Simulation summary

TlAsF6 in R-3, (11-20)-oriented surface, film thickness 7.6 Å by PBEsol → E_surf 0.06 J m⁻²